{"formula": "ZrSnS4", "sg": "P2/m", "case": "sheet, 1 layer", "xc": "DFT (PBEsol)", "electron affinity [eV]": 6.40}
{"formula": "PtZnO2", "sg": "P4/nmm", "case": "sheet, 1 layer", "xc": "LAK", "electron affinity [eV]": 4.67}
{"formula": "tetragonal Ag2InGaSe4", "sg": "I-4, No. 82", "case": "(100) face, 9.0 Å thick layer", "xc": "HSE06@PBE", "electron affinity [eV]": 4.80}
{"formula": "rhombohedral CdPTe3", "sg": "R-3, No. 148", "case": "sheet, 1L nanosheet", "xc": "PW91", "electron affinity [eV]": 4.40}
{"formula": "rhombohedral Al2PAs", "sg": "R3m, No. 160", "case": "(11-20) face, 5.9 Å thick layer", "xc": "r2SCAN meta-GGA", "electron affinity [eV]": 5.12}
{"formula": "Pb3BrCl5", "case": "sheet", "xc": "DFT (PBE)", "electron affinity [eV]": 4.27}
{"formula": "rutile-type CaBr2", "case": "(001) face, 11.0 Å thick layer", "xc": "HSE06 hybrid DFT", "electron affinity [eV]": 1.84}
{"formula": "AlF3", "case": "sheet", "xc": "r2SCAN meta-GGA", "electron affinity [eV]": 1.40}
{"formula": "monoclinic AlPO4", "sg": "P2_1, No. 4", "case": "(001) face, 9.0 Å thick layer", "xc": "HSE06@PBE", "electron affinity [eV]": 3.63}
{"formula": "WZ AlAs", "case": "(11-20) face, 6.0 Å thick layer", "xc": "HSE06 hybrid DFT", "electron affinity [eV]": 4.28, "measured": "AlAs (zincblende, F-43m): electron affinity 3.5 eV (298 K)"}
{"formula": "trigonal InGaSeTe", "sg": "P3m1, No. 156", "case": "sheet, 3-layer slab", "xc": "r²SCAN+D3(BJ)", "remark": "doubtful", "electron affinity [eV]": 4.37}
{"formula": "HfZr3Se8", "sg": "P-3m1", "case": "sheet, 2 layers", "xc": "PBE+D3(BJ)", "electron affinity [eV]": 5.20}
{"formula": "orthorhombic MgZnTe2", "sg": "Pmc2_1, No. 26", "case": "(110) face, 7.8 Å thick layer", "xc": "HSE06@PBE", "electron affinity [eV]": 3.19}
{"formula": "m-HfO2", "case": "(010) face, 10.3 Å thick layer", "xc": "HSE06@PBE", "electron affinity [eV]": 1.55, "measured": "HfO2 (phase not stated): electron affinity 2.5 eV"}
{"formula": "BiSb3SeTe5", "sg": "Cm", "case": "sheet, 1 layer", "xc": "PBE+D3(BJ)", "electron affinity [eV]": 4.28}
{"formula": "In2PAs", "sg": "R3m", "case": "(11-20) surface, 8.5 Å film", "xc": "DFT (PBEsol)", "electron affinity [eV]": 4.03}
{"formula": "orthorhombic MgGeN2", "sg": "Pna2_1, No. 33", "case": "(100) face, 11.0 Å thick layer", "xc": "DFT (PBEsol)", "electron affinity [eV]": 3.50}
{"formula": "trigonal Hf3TiS8", "sg": "P-3m1, No. 164", "case": "sheet, 1L nanosheet", "xc": "r2SCAN meta-GGA", "electron affinity [eV]": 5.54}
{"formula": "tetragonal YInN2", "sg": "P4/nmm, No. 129", "case": "(100) face, 8.6 Å thick layer", "xc": "rSCAN", "electron affinity [eV]": 3.80}
{"formula": "monoclinic BaSnO2", "sg": "P2_1/c, No. 14", "case": "(010) face, 10.9 Å thick layer", "xc": "DFT (PBE)", "electron affinity [eV]": 0.90}
{"formula": "wurtzite AlP", "case": "(11-20) face, 7.7 Å thick layer", "xc": "DFT-LDA", "electron affinity [eV]": 4.21}
{"formula": "monoclinic GaAlSb2", "sg": "Cm, No. 8", "case": "(010) face, 11.0 Å thick layer", "xc": "DFT-LDA", "electron affinity [eV]": 4.15}
{"formula": "orthorhombic Ga3PAs2", "sg": "Imm2, No. 44", "case": "(010) face, 18.0 Å thick layer", "xc": "r2SCAN meta-GGA", "electron affinity [eV]": 3.99}
{"formula": "orthorhombic HfZrO4", "sg": "Pmmn, No. 59", "case": "(100) face, 7.1 Å thick layer", "xc": "BLYP", "electron affinity [eV]": 1.85}
{"formula": "ZrO2", "sg": "P42/nmc", "case": "(100) surface, 9.1 Å film", "xc": "HSEsol", "electron affinity [eV]": 1.78, "measured": "ZrO2 (phase not stated): electron affinity 2.4 eV"}
{"formula": "GeSb2Te4", "case": "sheet", "xc": "PBE0@PBE", "remark": "doubtful", "electron affinity [eV]": 4.49}
{"formula": "NaBiSSe", "sg": "Pmn21", "case": "(100) surface, 4.2 Å film", "xc": "PBE0@PBE", "electron affinity [eV]": 2.47}
{"formula": "orthorhombic InAlGaAs3", "sg": "C222_1, No. 20", "case": "(110) face, 11.0 Å thick layer", "xc": "r2SCAN meta-GGA", "electron affinity [eV]": 4.22}
{"formula": "Cd2SbPS6", "case": "sheet", "xc": "DFT (PBEsol)", "remark": "doubtful", "electron affinity [eV]": 4.67}
{"formula": "In2Ga2AlAs5", "sg": "Imm2", "case": "(100) surface, 8.2 Å film", "xc": "DFT (PBEsol)", "electron affinity [eV]": 4.06}
{"formula": "tetragonal BaO2", "sg": "I4/mmm, No. 139", "case": "(110) face, 8.0 Å thick layer", "xc": "HSE06@PBE", "remark": "doubtful: the cell, or its vacuum, may be too small for this result", "electron affinity [eV]": 0.75}
{"formula": "rhombohedral CuInO2", "sg": "R3m, No. 160", "case": "(11-20) face, 3.5 Å thick layer", "xc": "DFT (PBE)", "electron affinity [eV]": 4.30}